* AlF3 (aluminum fluoride), 2D form: PW91 highest zone-centre vibration of the computed cell 729.0 cm⁻¹
* PbCdSeS in I-4m2: MACE-MPA-0 (machine-learned potential) highest zone-centre vibration of the computed cell 213.3 cm⁻¹
* MgCd3O4 in P-43m: RPBE highest zone-centre vibration of the computed cell 479.1 cm⁻¹, energy of mixing from CdO and MgO in the F-43m structure -12.24 meV/atom
* Ga4SbP3 in P-43m, #215: r2SCAN highest zone-centre vibration of the computed cell 341.7 cm⁻¹
* intermetallic Pd3Hg in P63/mmc, #194: PET-OMAD-S (machine-learned potential) highest zone-centre vibration of the computed cell 199.9 cm⁻¹
* MgZn3O4 in P-43m: PET-MAD-S 1.6 (machine-learned potential) highest zone-centre vibration of the computed cell 545.1 cm⁻¹, energy of mixing from ZnO and MgO in the F-43m structure -4.195 meV/atom
* ZnCd2Sn3O6 (zinc cadmium tin oxide) in Cm, #8: SevenNet-l3i5+D3(BJ) (machine-learned potential) highest zone-centre vibration of the computed cell 524.4 cm⁻¹, energy of mixing from CdSnO2 and ZnSnO2 in the Cm structure 3.924 meV/atom
* Al2TaNbO8 (aluminum tantalum niobium oxide) in Cm, #8: SevenNet-l3i5 (machine-learned potential) highest zone-centre vibration of the computed cell 936.8 cm⁻¹
* 3C-SiC in F-43m: PBE highest zone-centre vibration of the computed cell 804.9 cm⁻¹
* Pb4SnTeS4 in Cm, #8: MACE-MPA-0 (machine-learned potential) highest zone-centre vibration of the computed cell 212.0 cm⁻¹, energy of mixing from Pb4SnTe5 and Pb4SnS5 in the C2/m structure 15.44 meV/atom